At the r²SCAN level, a (0001)-oriented surface of hexagonal gadolinium sesquioxide (11.7 Å thick film) shows a conduction band minimum below the vacuum level of 2.0 eV. As measured, Gd2O3 (Ia-3) has an electron affinity of 2.5 eV. At the r²SCAN level, the (110) surface of Ba2CaTeO6 [Fm-3m] (5.9 Å film) shows a conduction band minimum below the vacuum level of 2.4 eV. At the LDA level, a (110)-oriented surface of elemental silicon-III (H-terminated 7.0 Å slab) shows a conduction band minimum below the vacuum level of 3.8 eV. At the r²SCAN level, a (100)-oriented surface of HfWO4 [P4/nmm, no. 129] (3.5 Å thick film) (remark: doubtful: the cells may differ in a second way, such as a distortion that only some of them made, so their differences needn't come from the stated change) shows a conduction band minimum below the vacuum level of 3.6 eV. According to TASK, a (110)-oriented surface of MgHgSe2 [I-42d, no. 122] (6.4 Å thick film) has a conduction band minimum below the vacuum level of 3.4 eV. According to r²SCAN, the (100) surface of TiMnO4 [I-4m2] (7.4 Å film) has a conduction band minimum below the vacuum level of 6.0 eV. According to r²SCAN-L, neutral V_Se (site 1 of 3) in a sheet of WMoSSe3 (cell size N_atoms = 36) (remark: doubtful) has a conduction band minimum below the vacuum level of 4.5 eV. According to rVV10, a nanosheet of Hf2S3Se [Pm, no. 6] (3 layers thick) has a conduction band minimum below the vacuum level of 5.3 eV. According to r²SCAN+rVV10, the (11-20) surface of LiCrSe2 [R-3m] (11.0 Å film) has a conduction band minimum below the vacuum level of 4.8 eV. At the GGA-PBEsol level, the (11-20) surface of YCuSi [P63/mmc] (4.1 Å film) shows a conduction band minimum below the vacuum level of 3.8 eV. At the LDA level, a film, in (001) orientation, of CaMgF4 (~8 Å thick, indexed on the ordered crystal's axes, outermost F replaced by Br) shows a conduction band minimum below the vacuum level of 3.0 eV. According to LDA, a (11-20)-oriented surface of K6O2Se [P-31m, no. 162] (6.9 Å thick film) has a conduction band minimum below the vacuum level of 0.7 eV. According to r²SCAN+D4, a nanosheet of zinc tetracyanidoborate [P-3m1, no. 164] (1-layer) has a conduction band minimum below the vacuum level of 4.4 eV. At the HISS level, a (100)-oriented surface of CdZnS2 [Pna21, no. 33] (10.2 Å thick film) shows a conduction band minimum below the vacuum level of 3.7 eV. According to r²SCAN+D3(BJ), a sheet of WSSe [Pm] (4 layers) (remark: doubtful) has a conduction band minimum below the vacuum level of 4.0 eV. At the r²SCAN level, a (010)-oriented surface of Cd4HgSeTe4 [Cm, no. 8] (4.5 Å thick film) shows a conduction band minimum below the vacuum level of 3.4 eV. At the GGA-PBEsol level, a (11-20)-oriented surface of CsRbO [R3m, no. 160] (8.2 Å thick film) shows a conduction band minimum below the vacuum level of 1.4 eV. According to GGA-PBEsol, a (100)-oriented surface of AgInGeO4 [I-4, no. 82] (13.5 Å thick film) has a conduction band minimum below the vacuum level of 6.3 eV. According to GGA-PBEsol, a (11-20)-oriented surface of SrPuO4 [R-3m, no. 166] (3.9 Å thick film) has a conduction band minimum below the vacuum level of 3.5 eV. According to r²SCAN, a (100)-oriented surface of Pd3Zn2O8 [C2/m, no. 12] (9.4 Å thick film) has a conduction band minimum below the vacuum level of 5.5 eV. At the r²SCAN level, the (100) surface of LiAuS2 [C2/m] (13.4 Å film) shows a conduction band minimum below the vacuum level of 5.5 eV. According to GGA-PBEsol, a (11-20)-oriented surface of MgBeSe2 [P3m1, no. 156] (5.8 Å thick film) has a conduction band minimum below the vacuum level of 3.2 eV. According to HSE, a (11-20)-oriented surface of BeCd3S2Te2 [R3m, no. 160] (6.3 Å thick film) has a conduction band minimum below the vacuum level of 3.6 eV. At the HSE level, a (10-10)-oriented surface of Ba3Se2Po [P-3m1, no. 164] (12.3 Å thick film) shows a conduction band minimum below the vacuum level of 2.5 eV. According to sX-LDA, a (100)-oriented surface of RbSrCl2Br [P4/mbm, no. 127] (3.8 Å thick film) has a conduction band minimum below the vacuum level of 2.3 eV. According to r²SCAN, a (11-20)-oriented surface of scandium sesquitelluride [R-3, no. 148] (10.6 Å thick film) has a conduction band minimum below the vacuum level of 4.9 eV. At the r²SCAN level, a (110)-oriented surface of Ca2CdAs2 [Cmc21, no. 36] (12.4 Å thick film) shows a conduction band minimum below the vacuum level of 2.3 eV. At the rVV10 level, a nanosheet of C3NH5Br [P-1, no. 2] (2 layers thick) shows a conduction band minimum below the vacuum level of 3.2 eV. At the HSE level, a (11-20)-oriented surface of Cd4ZnSeTe4 [R3m, no. 160] (4.5 Å thick film) shows a conduction band minimum below the vacuum level of 3.2 eV. At the r²SCAN level, the (100) surface of Li2PbGeSe4 [I-42m] (10.3 Å film) shows a conduction band minimum below the vacuum level of 4.2 eV. At the r²SCAN level, Se_S in a sheet of In2TeS (1 out of 9) (remark: doubtful) shows a conduction band minimum below the vacuum level of 4.6 eV. According to r²SCAN, a (001)-oriented surface of rock-salt cadmium monoxide (21.2 Å thick film) has a conduction band minimum below the vacuum level of 4.9 eV.